First-principles data

We ran r2SCAN on t-phase Hf0.5Zr0.5O2 (P42/nmc) doped with 3.12% Al (cation-site basis) and 1.56% H (anion-site basis) (stress-free, one quasi-random Zr16Hf15AlO63H cell) (remark: the same calculation in r2SCAN+rVV10 missed its lab check) and found that its energy difference from the polar Pca2_1 phase, E − E(Pca2_1) is 39.7 meV per formula unit. We ran G0W0@ωB97X-D3(BJ)//ωB97X-D3(BJ) on gaseous SnF4(C2H4) (name: (ethylene)tetrafluorotin) (remark: not checked against measurements) and found that its BE of occupied level 2 (levels counted from the highest, degeneracies grouped) is 14.5 eV, its BE of occupied level 3 (levels counted from the highest, degeneracies grouped) is 14.8 eV, its BE of occupied level 4 (levels counted from the highest, degeneracies grouped) is 15.2 eV, its BE of occupied level 5 (levels counted from the highest, degeneracies grouped) is 16.4 eV, its BE of occupied level 6 (levels counted from the highest, degeneracies grouped) is 16.5 eV and its BE of occupied level 7 (levels counted from the highest, degeneracies grouped) is 16.6 eV. When an O vacancy near the interface of Al2O3 on In0.5Ga0.5As(110) (0.3 Å into the amorphous Al2O3 from interface 1, the upper (110) face of In0.5Ga0.5As against Al2O3, at a site bonded to 2 Al + 1 Ga) is calculated with HSE06 (remark: one site in one model; the carrier is trapped on other atoms nearby; this method missed its lab check), the isotropic As-75 hyperfine coupling constant of the atom with the largest spin density, charge state +1 is 29.3 MHz. We ran r²SCAN ΔSCF on r²SCAN+rVV10 geometries on an O atom (bonded to H and O) of intact adsorbed H2O2 on pristine Co(0001) (coverage 1.19 per nm²) (remark: at best metastable, as a reacted form is lower) and found that its EB(O 1s) (EF = 0, calibrated to one experimental line) is 531.58 eV.